Simulation summary

optB88-vdW//rev-vdW-DF2 run on SiHCH₃(a) → SiCH₃(a) + H(a) on the Si-terminated (110) face of Mo₅Si₃ (remark: not checked against measurements) finished: reaction energy for separately adsorbed reactants and products = -0.31 eV
optB88-vdW//rev-vdW-DF2 run on the reaction Al(N(CH3)2)2(acac)* → Al(N(CH3)2)(acac)* + N(CH3)2* on Al/Cu-terminated η2-CuAl(001) (axes b < c < a), acac: acetylacetonate (remark: this method puts whole depositions too far uphill) finished: reaction energy for separately adsorbed reactants and products = -0.08 eV
rev-vdW-DF2//r2SCAN+rVV10 run on fluorinated bixbyite In2O3(111) with 10.1 F/nm², etch step HBr(g) → Br (on 1 In) + H (on 1 O) (HBr splitting its H-Br bond, starting over In and O), 1.78 nm² surface cell (remark: not checked against measurements; the surface has many forms, and lower ones may exist) finished: reaction energy ΔE_r from the isolated reactants to the product = -0.85 eV
rev-vdW-DF2 run on reaction cyclo[CH2CH2CHCHCH]* → CpH* + H* on Al/Cu-terminated θ-CuAl2(101) (remark: not checked against measurements) finished: reaction energy for separately adsorbed reactants and products = 0.39 eV
HSE06-D3(BJ)//r2SCAN+rVV10 run on bare Si(111), with adatoms and rest atoms (2×2), etch step XeF2(g) → F (on 1 Si) + XeF (on 1 Si) (XeF2 breaking its Xe-F bond), 1.54 nm² cell (remark: not checked against measurements) finished: reaction energy ΔE_r from the isolated reactants to the product = -4.26 eV
rev-vdW-DF2//r2SCAN+rVV10 run on OH-terminated anatase TiO2(001) with 4.7 terminal OH groups per nm², reaction O-H* + O-Ti(OtBu)3* → (O)2Ti(OtBu)2* + tBuOH (later ligand exchange; following O-H* + Ti(OtBu)4 → O-Ti(OtBu)3* + tBuOH; the grafted Ti is bonded to one O and one OH of the surface), 1.28 nm² surface cell (remark: not checked against measurements) finished: net reaction energy to the desorbed, separated products = 1.42 eV, reaction energy to separated products at the most favorable site found = 0.55 eV, reaction energy to the adsorbed products, before desorption = 0.18 eV, desorption energy E_des (gaseous product) = 1.23 eV
optB88-vdW//rev-vdW-DF2 run on the reaction Al(CH3CH(CH2)CH3)(CH3)* → Al(CH3CH(CH2)CH3)* + CH3* on Al-terminated D023-ZrAl3(110) (remark: this method puts whole depositions too far uphill) finished: reaction energy for separately adsorbed reactants and products = -0.07 eV
r2SCAN+rVV10//rev-vdW-DF2 run on dissociation of adsorbed AlCl3 into adsorbed AlCl2 and Cl on Mo(110) (remark: this method puts whole depositions too far uphill) finished: reaction energy for separately adsorbed reactants and products = -0.43 eV
RPBE//rev-vdW-DF2 run on reaction Ta(N(CH3)2)5(NH3)* → Ta(HN(CH3)2)(N(CH3)2)4(NH2)* on N-terminated ε-TaN(10-11) (remark: this method puts whole depositions too far uphill) finished: reaction energy for separately adsorbed reactants and products = -1.30 eV
r2SCAN+rVV10//rev-vdW-DF2 run on the reaction Zr(CH3O)(MeCp)2* → Zr(CH3O)(MeCp)* + (MeCp)* on Si-terminated ZrSi2(021) (axes c < a < b) (remark: this method puts whole depositions too far uphill) finished: reaction energy for separately adsorbed reactants and products = -0.62 eV
RPBE//r2SCAN+rVV10 run on bare Pt(111), reaction F* + SiF3* → SiF4 (ligand's removal by a reducing agent's fragment; following SiF4 → SiF3* + F*; the grafted Si is bonded to one Pt of the surface), 1.07 nm² cell (remark: not checked against measurements; its electronic state is in doubt) finished: net reaction energy to the desorbed, separated products = -1.56 eV, reaction energy to the adsorbed products, before desorption = 0.06 eV
rev-vdW-DF2 run on cyclo[CCCHCHCHCH]* + O* → cyclo[CCCCHCHCH]* + OH* on Rh(100) (remark: not checked against measurements) finished: reaction energy for separately adsorbed reactants and products = 1.15 eV